DFT results

- Y5Ir3 in P4/ncc: r²SCAN Y-projected mean phonon frequency 132 1/cm, Ir-projected mean phonon frequency 85 1/cm
- barium copper zinc arsenide Ba₃Cu₂Zn₂As₄ in P-3m1: r2SCAN+rVV10 average phonon frequency 124 1/cm, T_D derived from the average phonon frequency 239 K, width of the largest phonon bandgap 15 1/cm, zero-point vibrational energy 23.1 meV per atom, specific heat at constant volume at 298 K 0.274 J/(g K)
- Li₄GeO₄ in Cmcm: r²SCAN Li-projected mean phonon frequency 445 1/cm, Ge-projected mean phonon frequency 297 1/cm, O-projected mean phonon frequency 450 1/cm
- barium neodymium platinum oxide BaNd₂PtO₅ in P4/mbm: r²SCAN Ba-projected mean phonon frequency 87 1/cm, Nd-projected mean phonon frequency 146 1/cm, Pt-projected mean phonon frequency 155 1/cm, O-projected mean phonon frequency 376 1/cm
- La₂(HPO₃)₃·2H₂O in P-1: r²SCAN La-projected mean phonon frequency 132 1/cm, H-projected mean phonon frequency 1563 1/cm, P-projected mean phonon frequency 583 1/cm, O-projected mean phonon frequency 448 1/cm
- B2 TiRu: r²SCAN Ti-projected mean phonon frequency 248 1/cm, Ru-projected mean phonon frequency 190 1/cm
- FeSnSbO₆ in P4₂nm: r2SCAN+U Fe-projected mean phonon frequency 249 1/cm, Sn-projected mean phonon frequency 212 1/cm, Sb-projected mean phonon frequency 240 1/cm, O-projected mean phonon frequency 470 1/cm
- palladium chromium fluoride PdCrF₆ in P-1: r2SCAN+U Pd-projected mean phonon frequency 220 1/cm, Cr-projected mean phonon frequency 329 1/cm, F-projected mean phonon frequency 316 1/cm
- potassium iron sulfide KFeS₂ in C2/c: r²SCAN K-projected mean phonon frequency 92 1/cm, Fe-projected mean phonon frequency 217 1/cm, S-projected mean phonon frequency 222 1/cm
- HoPS4 in I41/acd: r²SCAN Ho-projected mean phonon frequency 91 1/cm, P-projected mean phonon frequency 422 1/cm, S-projected mean phonon frequency 248 1/cm
- NiIn2GeO6 in R3: r2SCAN+U Ni-projected mean phonon frequency 217 1/cm, In-projected mean phonon frequency 175 1/cm, Ge-projected mean phonon frequency 273 1/cm, O-projected mean phonon frequency 462 1/cm
- barium cerium oxide Ba₆CeO₈ in Fm-3m: r²SCAN Ba-projected mean phonon frequency 94 1/cm, Ce-projected mean phonon frequency 169 1/cm, O-projected mean phonon frequency 269 1/cm
- ZnAlBS₄ in I-4: r²SCAN Zn-projected mean phonon frequency 150 1/cm, Al-projected mean phonon frequency 334 1/cm, B-projected mean phonon frequency 586 1/cm, S-projected mean phonon frequency 287 1/cm
- iron aluminum germanide Fe₆AlGe in P4/mmm: r²SCAN Fe-projected mean phonon frequency 210 1/cm, Al-projected mean phonon frequency 311 1/cm, Ge-projected mean phonon frequency 183 1/cm
- BaTiIrO6 in P312: r²SCAN Ba-projected mean phonon frequency 87 1/cm, Ti-projected mean phonon frequency 262 1/cm, Ir-projected mean phonon frequency 185 1/cm, O-projected mean phonon frequency 428 1/cm
- Pr₃UO₆Cl₃ in P6₃/m: r²SCAN Pr-projected mean phonon frequency 121 1/cm, U-projected mean phonon frequency 158 1/cm, O-projected mean phonon frequency 396 1/cm, Cl-projected mean phonon frequency 165 1/cm